Calculated properties

- PtSSe (Se-Pt-S from the bottom) on PtSe2 bilayer in AbC AbC stacking, stacking order: bottom → top, anions: uppercase, in-plane lattices: strained to match: HSE06-D3(BJ) on r2SCAN+rVV10 geometries (remark: not checked against measurements) electrostatic potential step (vacuum above minus below) -746.3 mV
- amorphous In-Ga-Zn oxide (In:Ga:Zn = 2:1:2), O atom (bonded to 1 In, 1 Ga and 2 Zn; 2.91 Å from the defect) at interstitial H (charge -1; as H on metal; nearest metals In at 1.8 Å, Zn at 1.9 Å, Ga at 2.7 Å, Zn at 2.8 Å and In at 3.6 Å): LAK on r2SCAN geometries (remark: such values missed their lab check; a learned potential made the glass; usually not the lowest form at this charge; includes a lasting rearrangement of the glass) quadrupole coupling C_Q of ¹⁷O -2.81 MHz
- cubic yttrium oxide (Ia-3, cubic), Zn on the Y site, Y site in a shell of 6 O, mean radius 2.28 Å, charge states 0 and -1 with net moments of 1 μB and 0 μB respectively: DFT (r2SCAN) (remark: the same atoms are lower as another defect; such barriers missed their lab check, and real ones can be far lower) classical capture barrier from the configuration-coordinate curves (electron capture at charge 0) 2.38 eV
- wurtzite AlN (P63mc), vanadium (V, which isn't a vacancy) on Al's site, net spin 2 μB at charge 0 and 3 μB at charge -1: DD-r2SCAN (remark: such values missed their lab check) relaxation energy (charge 0, from the geometry of charge -1) 0.87 eV, Huang Rhys factor (charge 0, from the geometry of charge -1) 9.9, effective phonon energy (charge 0, along the 0/-1 configuration coordinate) 82 meV, relaxation energy (charge -1, from the geometry of charge 0) 0.83 eV, Huang Rhys factor (charge -1, from the geometry of charge 0) 10, effective phonon energy (charge -1, along the 0/-1 configuration coordinate) 74 meV
- CH3C(O)2CHC(CH)O(ads) → CH3C(O)2CHC(C)O(ads) + H(ads) on the Ir(100) surface: RPBE//rev-vdW-DF2 activation barrier from the adsorbed reactant 0.90 eV
- 4H-silicon carbide, complex of a C self-interstitial and Ti on the Si site, 4H polytype, charge +1, spin 1/2, on the quasi-cubic site of Si, about Cs symmetry, nucleus: Si with 4 C at 1.86 to 1.93 Å, 4.54 Å from the atom with the most spin: r2SCAN on HSE06 geometries (remark: this charge is never the stable one; the isotropic part lacks core polarization) isotropic ²⁹Si hyperfine coupling a -36.1 MHz, axial ²⁹Si hyperfine coupling b (A∥ = a + 2b) -3.84 MHz
- first transition state in the aqueous cleavage of the Si-H bond of SiH2(CH3)-H (a cluster model of hydrogen-rich SiC or SiCO) by HF2⁻, 3 further explicit waters, etchant at 1 mol/L, associative path; at this point: Si-F forms: B3LYP-D4/C-PCM Si-H distance (bond to the leaving group) 1.541 Å, magnitude of the imaginary frequency 116 cm-1, Si-F distance (forming bond) 2.234 Å, angle between the forming bond and the bond to the leaving group 174 degrees
- reaction TiCp2* → Ti(Cp)* + (Cp)* on Si/Ti-terminated C54-TiSi2(131) (axes a < b < c): harmonic transition-state theory on optB88-vdW//rev-vdW-DF2 (remark: the same calculation in rev-vdW-DF2 missed its lab check on barriers) log10 of the backward rate constant in s⁻¹ (300 °C, per site at unit coverages) 4.5
- polar orthorhombic (Pca21) Hf0.5Zr0.5O2 with La on 6.25% of the cation sites and Ta on 6.25% of the cation sites, ε = +2% (biaxial), (001) film, Hf14Zr14La2Ta2O64 SQS supercell, uniform P reversal along the tetragonal-mediated path: DFT (LDA) (remark: not checked against measurements) energy of the reversed state relative to the start, with the dopants left in place -6.7 meV per formula unit, spontaneous polarization (half the charge switched along c) 47.4 μC/cm²
- β-silicon nitride, complex of Ti on the Si site and C on the Si site, spin magnetic moments of 1 and 0 μB in charge states +1 and 0, respectively, metastable in charge state +1: HSE06 + one-dimensional multiphonon theory (remark: from an extrapolated curve; such values missed their lab check badly, and real capture can be far faster) direct multiphonon capture cross-section at 300 K (hole capture at charge 0) 3.2e-16 cm², direct multiphonon capture cross-section at 150 K (hole capture at charge 0) 2.1e-16 cm², direct multiphonon capture cross-section at 450 K (hole capture at charge 0) 5.2e-16 cm², direct multiphonon capture coefficient at 300 K (hole capture at charge 0) 3.7e-09 cm³/s, activation energy of the capture cross-section near 300 K (hole capture at charge 0) 0.03 eV
- SnO2 (P42/mnm), rutile-type structure, in tension along [100], other stresses relaxed: HSE06 on r2SCAN geometries (remark: past the first instability in r2SCAN; on a coarse k-mesh that may miss the band edges) band gap (at r2SCAN's highest stress) 2.23 eV
- organosilicate glass (SiCOH) with CH3/Si = 1/3 (Si30C10O55H30 model), reaction Si-CH3 + H2S → Si-SH + CH4 of one molecule with one Si-CH3 bond, single typical site: bond length 1.84 Å, Si under attack with 3 O and 1 C neighbors, departing C with 3 H and 1 Si neighbors and angles to the bond of 110°, 111° and 111°: r2SCAN+rVV10 (remark: the glass is a bond-switching model) zero-point correction to the energy of the molecule beside the bond before it reacts (relative to the free gas and the empty glass) 0.03 eV, zero-point correction to the reaction energy (from the free gas and the empty glass, with the by-product removed to the gas) 0.07 eV